Simulation summary

crystal; space group; functional; result
AgSe₃I; Pmna, orthorhombic; HSE06 hybrid DFT; theoretical VBM–CBM gap 2.21 eV
CsV₂AsO₈; P-3, trigonal; r2SCAN meta-GGA; net magnetization 0.00 μB/atom